amorphous InGaZnO4, H atom (neighbours In at 1.73 Å (which has 4 O), Ga at 1.89 Å (4 O); nearest O at 2.35 and 2.48 Å) at interstitial H (charge -1; as H on metal; nearest metals In at 1.7 Å, Ga at 1.9 Å, Ga at 2.9 Å, In at 3.4 Å and In at 3.5 Å) | LAK on r2SCAN geometries (remark: such values missed their lab check, which had only other elements; a learned potential made the glass; usually not the lowest form at this charge) | ²H QCC (C_Q): 0.096 MHz | quadrupole asymmetry parameter η: 0.05